| Compound | Space group | Method | Calculated bandgap [eV] |
|---|---|---|---|
| Cs2SeS4 | C2 | HSE06+D3 | 2.32 |
| Cs3NaCu2Te2S | Cmcm | r2SCANh | 2.43 |
| Ca3MoO6 | P21/c | DD-r2SCANH with spin-orbit coupling | 4.61 |
| K12OS5 | P-62m | DFT-HSE06 | 3.14 |